r2SCAN+rVV10 predicts that AgScSe2(10-10) covered by Bi(0001), coincidence cell 2 (remark: this method failed a lab check: work of separation) has a work of separation of 0.420 J/m^2.
r2SCAN+rVV10 predicts that F-43m YPtSb(110) on F-43m ZnSe(110) has a work of separation of 0.876 J/m^2, a shortest nearest-neighbour distance across the interface of 2.43 Å and an interface dipole (ID) of -0.843 eV.